formula; system; functional; shortest bond from adsorbate In to surface Cu [Å]; shortest bond from adsorbate Cl to surface Cu [Å]; shortest bond from adsorbate C to surface Cu [Å]
InMe2Cl adsorbed on bare Cu(111); coverage 1.14 per nm², reacted: split into InCH3 (on Cu), CH3 (on Cu) and Cl (on Cu), 1 In-C and 1 In-Cl bonds opened; r2SCAN+rVV10; 2.55; 2.37; 2.20